We ran r2SCAN on BiNaSSe [R3m] (remark: without LO-TO splitting) and found that its highest phonon wavenumber at q = 0 (without LO–TO splitting) is 226 cm-1.